HSE06 ΔSCF on r²SCAN+rVV10 geometries gives a C atom (bonded to H, 2 C and N; one of 2 alike) of intact adsorbed SiH3(NiPr2) on non-crystalline Al<sub>2</sub>O<sub>3</sub> carrying 7.2 fluorine atoms per nm² of surface (coverage 0.90 × 10¹⁴ cm⁻²) (remark: not checked against measurements; one small patch, and a learned potential made the glass; the surface is metastable, as it has a lower form; a bond of the surface opens) a core-level C 1s binding-energy shift (relative to C bonded to H, N and 2 C in gaseous SiH3(NiPr2)) of 1.01 eV.